DFT results

crystal & system & theory & remark & +1/0 trap level above the InAs valence band edge [eV] & 0/-1 trap level above the InAs valence band edge [eV] \\
\hline
missing In atom near the HfO$_2$/InAs(001) interface, In-terminated on the InAs side & site bound to 2 As and 3 O in InAs, 0.2 Å from interface 2, where its lower cation-terminated (001) face meets HfO$_2$ & DFT (r2SCAN) & one site in one model; one charge is only metastable; includes a wider rearrangement of the stack; the carrier is trapped on other atoms nearby; the defect moves or rebonds away from this site; not converged with the cell's size; the same calculation in HSE06 missed its lab check & 0.96 & -0.67 \\